Computed values

Q: What does r²SCAN+rVV10 give for tetragonal Ag2HgGeTe4 (I-42m, tetragonal)?
A: The Ag-4d N(E_F) per eV per Ag atom is 0.009, the Hg-5d N(E_F) per eV per Hg atom is 0.002, the Ge-4s N(E_F) per eV per Ge atom is 0.001, the Ge-4p N(E_F) per eV per Ge atom is 0.001, the Te-5s N(E_F) per eV per Te atom is 0.00 and the Te-5p N(E_F) per eV per Te atom is 0.025.